Computed values

Pb4P2IBr (P2/m) was studied in PBEsol+SOC, where its lowest zone-center optical phonon frequency (negative if imaginary) equals 34.77 cm-1. tetragonal Sr$_3$BaS$_4$ (P4/mmm) was studied in PBEsol, where its lowest zone-center optical phonon frequency (negative if imaginary) equals 52.52 cm-1, its mean electronic dielectric constant ε$_∞$ equals 4.906, its directionally averaged linear coefficient of thermal expansion (CTE) at 300 K equals 13.39 10⁻⁶/K, its CTE perpendicular to c at 300 K equals 13.64 10⁻⁶/K, its linear thermal expansion coefficient parallel to the c axis at 300 K equals 12.91 10⁻⁶/K and its Grüneisen coefficient at a temperature of 300 K equals 1.458. Within HSE06, orthorhombic AuCs$_2$As (Cmcm) is found to have a lowest zone-center optical phonon frequency (negative if imaginary) of 27.68 cm-1. Within CHGNet 0.3.0 (machine-learned potential), rhombohedral AuCo$_3$Ca$_2$ (R$\bar{3}$m) (+2% biaxial strain in the (10-10) plane) is found to have a lowest zone-center optical phonon frequency (negative if imaginary) of -72.24 cm-1.